Calculated properties

Within PBEsol ΔSCF on r²SCAN geometries, a phosphorus-for-oxygen substitution in ZnGaInO<sub>4</sub> (space group P2/m) (Ga and Zn ordered in rows, charge -1, on the O site with 1 Zn at 1.98 Å and 3 In at 2.15 to 2.17 Å, atom: Zn with 4 O at 2.00 to 2.10 Å and 1 P at 2.17 Å, 2.2 Å from the defect) (remark: such values missed their lab check, which had only other elements) is found to have a Zn 2p XPS chemical shift relative to the defect-free host of -0.19 eV.